Calculated properties

Compound, Space group, Theory, Result
Mn₂CO, R3̄m, LDA, crystal density 6.790 g cm⁻³; mean NN distance 1.992 Å; lattice constant a 2.852 Å; lattice constant c 14.36 Å; average distance from the Mn site to its 6 nearest neighbors 2.040 Å
MoWSe₄, P3̄m1, PBE+D3(BJ), crystal density 8.325 g cm⁻³; mean NN distance 2.532 Å; lattice constant a 3.279 Å; lattice constant c 25.52 Å; average distance from the Mo site to its 6 nearest neighbors 2.528 Å